First-principles data

DFT-r2SCAN predicts that chalcopyrite CuBSe2 has a density of 5.71 g/cm³, an energy above competing phases of 42 meV/atom and a cohesive energy of 3.97 eV/atom.
DFT-r2SCAN predicts that Zn3HfO5 [Pca2_1, #29] has a density of 7.36 g/cm³, an energy above competing phases of 48 meV/atom and a cohesive energy of 5.09 eV/atom.
DFT-r2SCAN predicts that NbV3Cr4Al4 [P-3m1] has a bulk modulus of 119 GPa.
DFT-r2SCAN gives NiRhSe4 [Pca2_1, #29] a density of 7.24 g/cm³, an energy above competing phases of 39 meV/atom, a cohesive energy of 3.75 eV/atom and a states at Fermi level of 0.53 per eV per atom.
the relaxation of a second structure type (r2SCAN) predicts that CaCl2 [P42/mnm] has a computed change of the functional's gap to the fluorite form of -0.56 eV and a change of volume to the fluorite form of -12.0 %.
DFT-r2SCAN predicts that SrTeF6 [R-3, #148] has an energy of formation of -2.88 eV per atom.
r2SCAN+rVV10 predicts that Ga3S7 [R-3m] has an energy of formation of -0.33 eV per atom.
DFT-r2SCAN gives the (010) surface plane of ZnGaAlAs2S [Imm2, #44] an ionization potential of 5.56 eV.
DFT-r2SCAN predicts that Mg2Ga2O5 [Pbam, #55] has a computed band gap of 4.03 eV.
DFT-r2SCAN predicts that Ti3NbGe2 [P6_3/mcm, #193] has a computed band gap of 0.00 eV.
r2SCAN+U gives Zn2FeScO5 [Pm, #6] a largest atomic moment of 3.81 μB, a magnetisation of 0.00 T and a lead of parallel spins over the best other order of -154 meV per magnetic atom.
r2SCAN+rVV10 predicts that SrAu4S3 [P2_1/m, #11] has a density of 8.63 g/cm³, an energy above competing phases of 25 meV/atom and a cohesive energy of 3.95 eV/atom.